Calculated properties

Within PBEsol, La2Th2TiN5 in Immm is found to have a mass density of 8.89 g/cm³, an E_compound − E_competing phases of 88 meV atom⁻¹ and a DOS(E_F) of 0.21 per eV per atom.

NiPt2Ag2 in R-3m was studied in r²SCAN+rVV10, where its mass density equals 14.73 g/cm³, its E_compound − E_competing phases equals 27 meV atom⁻¹, its energy of cohesion equals 4.76 eV/atom and its DOS(E_F) equals 0.60 per eV per atom.

Within r2SCAN, HfWC2 in I41/amd is found to have a mass density of 14.25 g/cm³, an E_compound − E_competing phases of 199 meV atom⁻¹, an energy of cohesion of 7.82 eV/atom and a DOS(E_F) of 0.37 per eV per atom.

CdIn2SiN4 in Pmn21 was studied in r2SCAN, where its mass density equals 6.49 g/cm³, its E_compound − E_competing phases equals 16 meV atom⁻¹ and its energy of cohesion equals 4.11 eV/atom.